Computed values

compound, system, theory, remark, result
"Ca and Sn co-doped wurtzite GaN (4.17% and 4.17% of cation sites, respectively)", "stress-free, one quasi-random Ga44Ca2Sn2N48 cell, single domain", DFT (PBEsol), the same calculation in r2SCAN+rVV10 missed its lab check, "piezoelectric constant d33 3.5 pm/V; piezoelectric constant d31 -1.8 pm/V; piezoelectric constant d15 -3.8 pm/V; piezoelectric constant d33,f of a clamped film (along c) 2.46 pm/V"
polar orthorhombic (Pca21) HfO2 with C on 1.56% of the anion sites and compensating vacancies on 1.56% of the O sites, "stress-free, Hf32CO62 cell, single domain, axis 1 the long one and 3 along the polarization as counted from fluorite", r²SCAN+rVV10, not checked against measurements, "piezoelectric constant d33 -1.3 pm/V; piezoelectric constant d31 -2.6 pm/V; piezoelectric constant d32 -1.5 pm/V; piezoelectric constant d15 -1.9 pm/V; piezoelectric constant d24 7.8 pm/V; piezoelectric constant d33,f of a clamped film (along c) -2.56 pm/V"
polar orthorhombic (Pca21) Hf0.5Zr0.5O2 with Al on 6.25% of the cation sites and F on 3.12% of the anion sites, "stress-free, one quasi-random Hf15Zr15Al2O62F2 cell, single domain, axis 1 the long one and 3 along the polarization as counted from fluorite", hybrid DFT (HSE06), not checked against measurements, "piezoelectric constant d33 -1.6 pm/V; piezoelectric constant d31 -7.6 pm/V; piezoelectric constant d32 -1.5 pm/V; piezoelectric constant d15 -7.6 pm/V; piezoelectric constant d24 5.2 pm/V; piezoelectric constant d33,f of a clamped film (along c) -3.65 pm/V"
"polar orthorhombic (Pca21) HfO2 with Al on 3.12% of the cation sites, Y on 3.12% of the cation sites and compensating vacancies on 1.56% of the O sites", "stress-free, one quasi-random Hf30AlYO63 cell, single domain, axis 1 the long one and 3 along the polarization as counted from fluorite", hybrid DFT (HSE06), not checked against measurements, "piezoelectric constant d33 -1.9 pm/V; piezoelectric constant d31 -5.4 pm/V; piezoelectric constant d32 -1.1 pm/V; piezoelectric constant d15 -4.6 pm/V; piezoelectric constant d24 6.3 pm/V; piezoelectric constant d33,f of a clamped film (along c) -3.42 pm/V"
"Hf0.5Zr0.5O2:(La,P) in the polar Pca2₁ phase, on 3.12% and 3.12% of cation sites respectively", "stress-free, one quasi-random Hf15Zr15LaPO64 cell, single domain, axis 1 the long one and 3 along the polarization as counted from fluorite", DFT (r2SCAN), not checked against measurements, "piezoelectric constant d33 -1.3 pm/V; piezoelectric constant d31 -5.0 pm/V; piezoelectric constant d32 -2.1 pm/V; piezoelectric constant d15 -3.0 pm/V; piezoelectric constant d24 8.0 pm/V; piezoelectric constant d33,f of a clamped film (along c) -3.56 pm/V"
wurtzite GaN with Zn on 12.5% of the cation sites and Ge on 12.5% of the cation sites, "stress-free, one quasi-random Ga36Zn6Ge6N48 cell, single domain", DFT (PBEsol), the same calculation in r2SCAN+rVV10 missed its lab check, "piezoelectric constant d33 2.7 pm/V; piezoelectric constant d31 -1.5 pm/V; piezoelectric constant d15 -3.3 pm/V; piezoelectric constant d33,f of a clamped film (along c) 1.91 pm/V"
wz-ZnS with a cation-site Cd concentration of 16.7%, "stress-free, one quasi-random Zn40Cd8S48 cell, single domain", DFT (PBEsol), not checked against measurements, "piezoelectric constant d33 2.8 pm/V; piezoelectric constant d31 -1.7 pm/V; piezoelectric constant d15 -4.6 pm/V; piezoelectric constant d33,f of a clamped film (along c) 1.65 pm/V"